DFT results

## low-cristobalite SiO2(101) with 4.9 OCH3 per square nanometre, etch step (*O)3Si(OCH3) + HF(g) + HF(g) → (*O)2SiF(OCH3) + *OH + HF(g) (HF breaking the Si-O back bond, with a second HF as the proton's relay), computational cell spanning 1.63 nm² in the surface plane
transition-state theory on HSE06-D3(BJ)//r2SCAN+rVV10 with a ωB97M-V cluster correction results
remark: r2SCAN+rVV10 missed its lab check on barriers; the products lie above the transition state
log₁₀[k(25 °C)/s⁻¹] for reaction from the adsorbed complex: -9.5
log₁₀[k(250 °C)/s⁻¹] for reaction from the adsorbed complex: -0.8
log₁₀[k(600 °C)/s⁻¹] for reaction from the adsorbed complex: 3.8